Simulation summary

pyridine(ads) on the bare (110) facet of Cu, molecular adsorbate, areal density 0.93 nm⁻² by vdW-DF2 => shortest adsorbate–surface N–Cu distance 2.08 Å